When thermal atomic layer deposition of Mo on Mo(110) using MoF6, HI and H2, pulsed in that order (doses: 10 Pa for 2 s then 100 Pa for 10 s then 100 Pa for 10 s, with 5 s purges) is calculated with a mean-field microkinetic model on rev-vdW-DF2 (worse than guessing on published processes) (remark: this model missed its lab check; no growth of Mo, with solid MoI2 favoured; that may be false, as this functional puts deposition too far uphill), the net areal density of Mo atoms added per cycle at 100 °C is 0.00 atoms/nm². We ran a mean-field microkinetic model on optB88-vdW//rev-vdW-DF2 (worse than guessing on published processes) on thermal ALD of MoSi2 on Si-terminated tetragonal MoSi2(112) from Mo(N(CH3)2)4, then SiH2I2 (doses: 10 Pa for 2 s then 100 Pa for 10 s, with 5 s purges) (remark: this model missed its lab check; growth from the precursor alone may be false; the model has no sink for the precursor's carbon, so any that stays limits growth; unlimited, CVD-like growth from an endless supply of gas, off the film's composition) and found that its net areal density of Mo atoms added per cycle at 200 °C is 1.3 atoms/nm² and its net areal density of Si atoms added per cycle at 200 °C is 0.00 atoms/nm². We ran a mean-field microkinetic model on RPBE//rev-vdW-DF2 (worse than guessing on published processes) on thermal ABC-type ALD of Mo3Si (A = MoO2Br2, B = Si2Cl6, C = H2) on Si-terminated Mo3Si(110) (doses: 10 Pa for 2 s then 100 Pa for 10 s then 100 Pa for 10 s, with 5 s purges) (remark: this model missed its lab check; saturation is unsure, as dense layers rebuild the surface; no growth of Mo3Si, with solid SiO2 favoured; that may be false, as this functional puts deposition too far uphill) and found that its net areal density of Mo atoms added per cycle at 100 °C is 0.00 atoms/nm², its net areal density of Si atoms added per cycle at 100 °C is 0.00 atoms/nm², its net areal density of Mo atoms added per cycle at 200 °C is 0.00 atoms/nm² and its net areal density of Si atoms added per cycle at 200 °C is 0.00 atoms/nm².